Calculated properties

## FeC4O4·2H2O in R-3, rhombohedral
r²SCAN+U+rVV10 results
bulk over shear modulus: 3.41
longitudinal sound speed: 5.34 km/s
transverse sound speed: 2.45 km/s
mean sound speed: 2.76 km/s
Debye temperature: 358 K
minimum lattice thermal conductivity: 1.1 W/(m K)

## uranium neptunium plutonium nitride (UNp2Pu3N6) in C2/m, monoclinic
HSE results
calculated band gap: 0.0 eV

## Ca2Rh4InSn3 intermetallic in P-4m2, tetragonal
r²SCAN results
resistivity times mean free path along worst axis: 25.9 ×10⁻¹⁶ Ω m²

## Ca5AuGa2 intermetallic in I4/mcm, tetragonal
r²SCAN results
bulk modulus: 36 GPa

## EuCm(PO4)2 in I-4m2, tetragonal
HSE results
calculated least direct gap: 2.89 eV

## Ca4Ti4GeSi3O20 in P1
r²SCAN results
electron mass (at 4° from b): 0.80 m_e
electron mass (at 4° from the normal to the bc plane): 6.8 m_e
electron mass (at 2° from c): 8.8 m_e

## Na3Pm2BiTe6 in C2/m
r²SCAN+rVV10 results
nearest neighbours (Bi–Te): 3.13 Å
nearest neighbours (Pm–Te): 3.15 Å
nearest neighbours (Na–Te): 3.20 Å

## strontium rhodium silver carbide (Sr2RhAgC) in P4/mmm, tetragonal
r²SCAN results
reflectance (450 nm): 45 %
reflectance (550 nm): 49 %
reflectance (633 nm): 52 %
reflectance (650 nm): 51 %

## C10H11NOS in P-1, triclinic
r²SCAN+rVV10 results
nearest neighbours (C–H): 1.08 Å
nearest neighbours (C–O): 1.23 Å
nearest neighbours (C–N): 1.35 Å
nearest neighbours (C–C): 1.37 Å
nearest neighbours (C–S): 1.72 Å

## Na3TeCl7 in Cm, monoclinic
r²SCAN+rVV10 results
field gradient Vzz (Te): -5.09 ×10²¹ V/m²
field gradient's asymmetry (Te): 0.48

## Zr6GaSn intermetallic in Pm-3, cubic, 119Sn Mössbauer spectrum
r²SCAN results
isomer shift against CaSnO3 or SnO2 (Sn): 1.53 mm/s
quadrupole splitting (Sn): 0.00 mm/s

## Zr6C2N in P42/mnm, tetragonal
r²SCAN results
unscreened plasma energy of free electrons: 3.59 eV
least unscreened plasma energy over polarisations: 3.40 eV
lowest plasmon: 17.18 eV
sunlight absorbed by an opaque piece: 52 %
daylight through a 10 nm film: 36 %
width of hyperbolic range: 0.00 eV

## CrGeIrO6 in P42nm, tetragonal
r²SCAN+U results
energy above hull: 18 meV/atom
density: 7.65 g/cm³
formation energy with spin-orbit coupling: -1.693 eV/atom

## Ba2CuF6 in I4/mmm
r²SCAN results
mean Bader basin volume (Ba): 23.0 Å³
mean Bader basin volume (Cu): 8.4 Å³
mean Bader basin volume (F): 13.3 Å³

## ScAu2Zn4 in P42/mnm
r²SCAN results
volume: 17 Å³ per atom

## LaCoGeSi2 in I4mm, tetragonal
r²SCAN results
states at the Fermi level per eV per atom of its element (La 5d): 0.23
states at the Fermi level per eV per atom of its element (La 4f): 0.12
states at the Fermi level per eV per atom of its element (Co 3d): 0.52
states at the Fermi level per eV per atom of its element (Ge 4s): 0.013
states at the Fermi level per eV per atom of its element (Ge 4p): 0.35
states at the Fermi level per eV per atom of its element (Si 3p): 0.16